Computed values

formula; case; method; remark; result
gas-phase reaction Al(CH3CH(CH2)CH3)I2 → Al(CH3CHCH2)I2 + CH3; -; a collision-limit estimate on PBE0-D3(BJ) with Lindemann falloff; not checked against measurements; log10 of an upper bound on the rate constant in s⁻¹ (300 °C, in 100 Pa of N2) -9.4
m-HfO2(001), clean surface; etch step HBr(g) → Br (on 2 Hf) + H (on 1 O) (HBr splitting its H-Br bond, starting over Hf and O), 1.06 nm² cell; r2SCAN+rVV10; "not checked against measurements; other bonds change too; the surface is metastable, as it has a lower form"; energy of the same dissociation (from the separated reactants to its lowest product found, which may be bonded otherwise than in the equation) -3.11 eV